First-principles data

Within PBEsol ΔSCF on HSE06 geometries, an O atom (bonded to 2 Al at 1.74 to 1.76 Å with an angle of 112°; 3.4 Å from the defect's centre; 4.8 Å into the amorphous Al2O3 from the other interface) at an O vacancy (charge 0; 5.1 Å into the amorphous Al2O3 from the interface) in a stack of all-amorphous HfO2-on-Al2O3 stack (remark: atoms' shifts narrowly missed their lab check; one small model of the interface) is found to have a core-level O 1s binding-energy shift (relative to the same atom without the defect) of -0.05 eV, an initial-state part of the O 1s shift (relative to the same atom without the defect) of 0.00 eV and a final-state (screening) part of the O 1s shift (relative to the same atom without the defect) of -0.05 eV. Within r2SCAN ΔSCF on r2SCAN+rVV10 geometries, an O atom (in C11H10Co2O5; bonded to C, and to Ti of the surface; O-C 1.19 Å, O-surface Ti 2.28 Å; one of 3 alike) of the adsorbed product of the step CCTBA → CO* + C11H10Co2O5* (CCTBA dissociates at its Co-C bond) on clean TiN(100) (adsorbed at an areal density of 0.86/nm²) (remark: not checked against measurements; the product may have lower forms) is found to have a core-level O 1s binding-energy shift (relative to O bonded to C in gaseous CCTBA, after adding the adsorbate-free surface's work function) of -3.81 eV, an initial-state part of the O 1s shift (relative to O bonded to C in gaseous CCTBA, after adding the adsorbate-free surface's work function) of -1.76 eV and a final-state (screening) part of the O 1s shift (relative to O bonded to C in gaseous CCTBA, after adding the adsorbate-free surface's work function) of -2.05 eV. Within r2SCAN ΔSCF on r2SCAN+rVV10 geometries, a surface O atom (bonded to 3 La, and to Si of the adsorbate; 0.5 Å above the adsorbate-free surface's top heavy atom) beside reacted SiH2I2 (split into H2ISi (on La and O) and I (on La)) on La2O3(0001) (hexagonal phase, clean surface) (adsorbed at an areal density of 0.83/nm²) (remark: its lab check passed, but had no case like this; the substrate's O line converged slowly; other products may be lower; a little less sure, as it converged slowly) is found to have a core-level O 1s binding-energy shift (relative to the substrate's own line) of 2.46 eV and a final-state (screening) part of the O 1s shift (relative to the substrate's own line) of 0.83 eV. An O atom (neighbours Ga at 1.88 Å (which has 4 O), Ga at 1.95 Å (5 O), Ga at 1.96 Å (4 O); 3.83 Å from the defect) at an O vacancy holding one H (charge +1; as H on metal; the missing O was bonded to 2 Ga and 1 Zn; nearest metals Ga at 1.7 Å, Ga at 2.2 Å, Zn at 2.7 Å, Ga at 2.9 Å and Ga at 3.5 Å) in amorphous indium gallium zinc oxide with an atomic ratio of In:Ga:Zn = 1:4:1 was studied in HSE06 ΔSCF on r2SCAN geometries (remark: not checked against measurements; a learned potential made the glass; without the cell's charged background, about 0.2 eV higher per unit of positive charge), where its core-level O 1s binding-energy shift (relative to its element's mean in the defect-free film) equals 0.78 eV.